First-principles data

Calculations on polar o-ZrO₂ with 6.25% of the cations replaced by Gd and 1.56% of the O sites left vacant as compensation (clamped to the polar phase's (111) plane at -1% biaxial strain, in its own lowest orientation, one quasi-random Zr30Gd2O63 cell) with r2SCAN+rVV10 yield a mean atomic charge of Gd from Bader analysis of 2.21 e, a mean atomic charge of Zr from Bader analysis of 2.68 e and a mean atomic charge of O from Bader analysis of -1.35 e.
Calculations on Gd-substituted m-phase Hf₀.₅Zr₀.₅O₂ (P21/c) with a Gd cation fraction of 18.8% and a compensating O-vacancy fraction of 4.69% (stress-free, one quasi-random Hf13Zr13Gd6O61 cell) with r2SCAN+rVV10 yield a mean atomic charge of Gd from Bader analysis of 2.20 e, a mean atomic charge of Hf from Bader analysis of 2.72 e, a mean atomic charge of Zr from Bader analysis of 2.66 e and a mean atomic charge of O from Bader analysis of -1.36 e.